Simulation summary

According to harmonic transition-state theory on optB88-vdW//rev-vdW-DF2, the reaction HI* → H* + I* on Si-terminated PtSi(011) (axes b < a < c) precovered with 6.3 I per nm² (surface cell area 1.58 nm²) (remark: the same calculation in rev-vdW-DF2 missed its lab check on clean surfaces' barriers; the surface itself rearranges) has a log10 of the forward rate constant in s⁻¹ (200 °C) of 2.1, a log10 of the forward rate constant in s⁻¹ (300 °C) of 3.7, a log10 of the forward rate constant in s⁻¹ (400 °C) of 4.9, a log10 of the backward rate constant in s⁻¹ (300 °C, per site at unit coverages) of 6.0 and a log10 of the reaction probability per collision from the gas (300 °C, if the layer doesn't block it) of -8.4. According to r²SCAN+rVV10//rev-vdW-DF2, the reaction SiIOCH(CH2N(CH3)2)(CH3)* → SiOCH(CH2N(CH3)2)(CH3)* + I* on Ni/Si-terminated NiSi(010) (axes b < a < c) (remark: not checked against measurements) has a reaction energy (each species adsorbed separately) of -0.15 eV. At the RPBE on rescaled rev-vdW-DF2 geometries level, N out-diffusion at Sc-terminated ScSi(010) (axis convention c < a < b, Γ_N = 1.7 nm⁻², subsurface (0–2.15 Å) to surface, between the most stable sites) (remark: not checked against measurements) shows an overall barrier (without zero-point energy) of 1.18 eV. According to HSE06 on r²SCAN+rVV10 geometries, polar orthorhombic (Pca21) Hf0.5Zr0.5O2 with Sr on 3.12% of the cation sites and compensating vacancies on 1.56% of the O sites ((001) film at +2% biaxial strain, one quasi-random Zr16Hf15SrO63 cell, uniform polarization reversal through the tetragonal structure) (remark: the band's highest image may be no saddle; the tetragonal structure is no minimum here, so the path may pass by others) has a theoretical band gap (at the transition state) of 5.3 eV. At the ωB97M(2) with measured sublimation enthalpies and rev-vdW-DF2's formation energy of the solid level, the reaction Ru(C6H6)(chd)(g) + AlH(CH3)2(g) → RuAl(s) + 2 C6H6(g) + 1/2 H2(g) + 2 CH4(g) (chd: 1,3-cyclohexadiene) (remark: the same calculation in ωB97M-V missed its lab check) shows a reaction enthalpy at 298 K of -3.29 eV. According to r²SCAN molecular dynamics, the recoil ejection of HfF from the surface of fluorinated m-HfO2 (001) bearing 7.6 bridge-bonded F per nm² (14.26 eV recoil along the outward surface normal applied to HfF as a unit, bridging ligands included, 4 Hf-O, 1 Hf-F and 1 F-Hf surface bonds, Hf 1.13 Å beneath the topmost atom, 1.06 nm² supercell, T = 0 K, single MD trajectory, fragment taken as the kicked atoms with any ligands carried along, less any that detached) (remark: may be off, as the trajectory didn't conserve energy well) has a kinetic energy of the departing fragment along the normal (at 15.18 fs) of 11.84 eV, a kinetic energy of the departing fragment along the normal (at 31.57 fs) of 9.03 eV, a kinetic energy of the departing fragment along the normal (at 49.51 fs) of 6.86 eV, a kinetic energy of the departing fragment along the normal (at 69.26 fs) of 4.47 eV, a kinetic energy of the departing fragment along the normal (at 98.45 fs) of 1.97 eV and a kinetic energy of the departing fragment along the normal (at 137.65 fs) of 1.58 eV. At the PBEsol ΔSCF on r²SCAN+rVV10 geometries level, an N atom (bonded to 2 C and Si, and to Ga of the surface) of intact adsorbed SiH3(NiPr2) on clean GaN(10-10) (θ = 1.01 nm⁻²) (remark: its lab check passed, but had no case like this; at best metastable, as a reacted form is lower) shows a core-level N 1s binding energy (from the vacuum level of the adsorbate-free surface, calibrated to one measured line) of 404.67 eV and a core-level N 1s binding-energy shift (relative to the substrate's own line) of 2.59 eV. According to RPBE, Ir at the coincidence-site interface joining Mo(001) to TiN(001) (area per solute 0.79 nm², supercell with 8:9 surface cells, rotation angle 45°, in-plane strains in TiN of -0.7% and -0.7%) (remark: not checked against measurements; an idealized interface, with no sites tried inside the TiN) has a segregation energy from a substitutional site in bulk Mo (negative if bound) (most stable site) of -2.33 eV. At the transition-state theory with Eckart tunneling on r²SCAN-D4//ωB97X-D3(BJ) level, the gas-phase protolysis Pt(CH2CHCH2)2 + CH3C(O)OH → Pt(CH2CHCH2)(CH3C(O)O) + CH3CHCH2 (remark: the same calculation in ωB97M-V missed its lab check on rates; part of the path wasn't followed, so the barrier may be higher) shows a log10 of the rate constant in cm³ molecule⁻¹ s⁻¹ (100 °C, high-pressure limit) of -18.6, a log10 of the rate constant in cm³ molecule⁻¹ s⁻¹ (200 °C, high-pressure limit) of -17.9, a log10 of the rate constant in cm³ molecule⁻¹ s⁻¹ (300 °C, high-pressure limit) of -17.4 and a log10 of the rate constant in cm³ molecule⁻¹ s⁻¹ (400 °C, high-pressure limit) of -17.0. At the LDA level, antipolar orthorhombic (Pbca) ZrO2 with Sc on 6.25% of the cation sites and W on 3.12% of the cation sites (stress-free, one quasi-random Zr29Sc2WO64 cell) (remark: not checked against measurements) shows an energy relative to the polar Pca21 phase of -12.0 meV per formula unit. At the HSE06 level, interstitial In near the interface of amorphous HfO2 on amorphous InGaZn4O7 (1.6 Å into the amorphous InGaZn4O7 from interface 1, bonded to 5 O at charge +3, Fermi level at the VBM of amorphous InGaZn4O7, against tetragonal In) (remark: one site in one model; includes a wider rearrangement of the stack; not converged with the cell's size; a hybrid's energy for a metal is a doubtful reference; not checked against measurements) shows a formation energy (charge +3) of -7.07 eV. At the PBEsol ΔSCF on r²SCAN+rVV10 geometries level, a surface O atom (bonded to H and Si, and to Ga of the adsorbate; 0.1 Å below the adsorbate-free surface's top heavy atom) beside the adsorbed product of the step O-H* + GaMe3 → O-GaMe2* + CH4 on silicon (100) surface (2×1) whose dimers each carry one hydrogen atom and one OH group, with all the groups on the same side of the row (θ = 0.85 nm⁻²) (remark: its lab check passed, but had no case like this; the surface is metastable, as it has a lower form; the product may have lower forms) shows a core-level O 1s binding energy (from the vacuum level of the adsorbate-free surface, calibrated to one measured line) of 537.33 eV. According to r²SCAN, an O vacancy near the interface of amorphous SiO2 on amorphous InGaZnO4 (5.6 Å into the amorphous SiO2 from interface 2) (remark: one site in one model; the same calculation in HSE06 missed its lab check) has a transition level above valence band of amorphous InGaZnO4 (+2/0) of 1.36 eV. According to HSE06 ΔSCF on r²SCAN geometries, an O atom (of a hydroxyl; neighbours Ga at 1.96 Å (which has 5 O), Ga at 2.28 Å (5 O), In at 2.28 Å (6 O); H at 0.990 Å; 0.99 Å from the defect) at interstitial H (charge +1; as a hydroxyl; nearest metals Ga at 2.4 Å, In at 2.6 Å, Ga at 2.7 Å, In at 2.7 Å and Ga at 2.8 Å) in amorphous indium-gallium oxide (2:1 In:Ga) (remark: a learned potential made the glass; without the cell's charged background, about 0.2 eV higher per unit of positive charge) has a core-level O 1s binding-energy shift (relative to its element's mean in the defect-free film) of 1.95 eV. At the rev-vdW-DF2 level, the band of the umbrella of CH3 bonded to N (mixed with the antisymmetric deformation of CH3 bonded to N; 9 modes per cell) at the reacting site after the step Hf(NMe2)4 → Hf(NMe2)3* + NMe2* on clean (111) surface of aluminum (cell area 1.1 nm²) (remark: such values missed their lab check in r2SCAN+rVV10; the product may have lower forms) shows a harmonic wavenumber (intensity-weighted mean) of 1394 cm-1. At the RPBE on r²SCAN geometries level, cadmium impurity atoms dissolved in tungsten (Pm-3n) (remark: the same calculation in r2SCAN missed its lab check on differences between solutes) shows an equilibrium activation energy of diffusion by vacancies, from its most stable site of 5.87 eV.